Computed values

trigonal MgZnCd₄O₆ (P3m1, no. 156) by GGA-PBE -> energy of mixing ΔE_mix (reference states: MgZn₅O₆ and MgCd₅O₆, both in space group P3m1) 21.71 meV/atom